DFT results

Calculations on O6 Sc3 V1 (R-3) with r²SCAN+U yield an energy above competing phases of 2 meV/atom.
Calculations on Heusler Au2HfIn with r2SCAN (remark: with spin-orbit coupling) yield an energy above competing phases of 79 meV/atom.